formula & case & theory & remark & ⟨d⟩ of the stretching bonds [angstrom] \\
\hline
β-Si3N4(0001) with 6.0 NH2 and 6.0 NH per nm² & band of the N-H stretch of hydrogen-bonded NH bonded to two Si (mixed with the N-H stretch of weakly hydrogen-bonded NH bonded to two Si; one mode per cell) at the reacting site after the step Mo(CO)6 → Mo(CO)5* + CO, 1.5 nm² cell & rev-vdW-DF2 & the product may have lower forms & 1.026 \\
Ge(100)-(2×1) surface made up of H–Ge–Ge–OH dimers with all OH groups on one side of the row & band of the symmetric N-C stretch of CH3 bonded to N (mixed with the rock of CH3 bonded to N; 3 modes per cell) at the reacting site after the step O-H* + Hf(NMe2)4 → O-Hf(NMe2)3* + HNMe2, 1.3 nm² cell & rev-vdW-DF2 & the product may have lower forms & 1.457 \\